DFT-r2SCAN predicts that Te incorporated on the Sb sublattice (site 1 of 6) in In5Al3As2Sb6 (space group Pm) (1 in every 12 substituted) (remark: doubtful) has an energy of substitution of 0.16 eV. DFT-HSE06 predicts that Au substituting for Pt (6-fold site) in PuPt5 (space group F-43m) (1 in 20) (remark: not the ground state; doubtful: it includes the strain energy of another functional's geometry) has an energy of substitution of -1.75 eV. DFT-PBEsol gives Cu substituting for Pd (next to 4 Mo and 8 Pd) in MgMoPd6 (space group P4/mmm) (1 in 24) an energy of substitution of 0.35 eV. DFT-PBEsol predicts that Cd incorporated on the Ga sublattice (site 1 of 3) in Mg2CuGa8 (space group Cmmm) (1 in every 24 substituted) has an energy of substitution of 0.14 eV. vdW-DF3-opt2 predicts that Au substituting for Cu in Ba2CuO4 (space group I4/mmm) (1 in 5) (remark: doubtful: it includes the strain energy of another functional's geometry) has an energy of substitution of 0.61 eV. DFT-PBEsol gives Ga substituting for Si (next to 7 Hf, 1 Ni and 1 Si) in Hf3NiSi3 (space group C2/m) (1 in 18) an energy of substitution of 0.81 eV. DFT-r2SCAN gives P incorporated on the S sublattice (2-fold site) in a sheet of Sn2S3 (1 in every 18 substituted) an energy of substitution of 1.93 eV. r²SCAN+D3(BJ)-ATM gives Ga incorporated on the Si sublattice in Cu2ZnSiS4 (space group Pmn2_1) (1 in every 4 substituted) an energy of substitution of 0.19 eV. DFT-PBEsol predicts that Fe incorporated on the Ru sublattice (8-fold site) in Ru2RhCoAl4 (space group R3m) (1 in every 8 substituted) has an energy of substitution of 0.75 eV. rVV10 gives C incorporated on the N sublattice (site 3 of 3) in CaB2N3H13 (space group P2_1/c) (1 in every 12 substituted) an energy of substitution of 2.82 eV. DFT-r2SCAN gives Mn incorporated on the Al sublattice in RuAl2 (space group I4/mmm) (1 in every 32 substituted) an energy of substitution of 1.06 eV. r²SCAN+SOC predicts that Ti substituting for W (site 3 of 4) in Ta2W3 (space group P4/mmm) (1 in 24) (remark: doubtful: it includes the strain energy of another functional's geometry) has an energy of substitution of 0.21 eV. r²SCAN+SOC gives Ag incorporated on the Au sublattice (5-fold site) in La2PdAu3Ge4 (space group P4mm) (1 in every 12 substituted) (remark: doubtful: it includes the strain energy of another functional's geometry) an energy of substitution of 0.83 eV. DFT-r2SCAN predicts that Pd incorporated on the Ni sublattice (site 2 of 2) in TiNi3Si8 (space group R-3m) (1 in every 12 substituted) has an energy of substitution of 0.87 eV. SG4 gives Sn incorporated on the P sublattice in In3GaPSb3 (space group P1) (1 in every 4 substituted) an energy of substitution of 0.86 eV. rMS-RPBEl predicts that Re incorporated on the Zr sublattice (3-fold site) in hexagonal ZrO (space group P-62m) (1 in every 18 substituted) (remark: doubtful: it includes the strain energy of another functional's geometry) has an energy of substitution of 6.03 eV.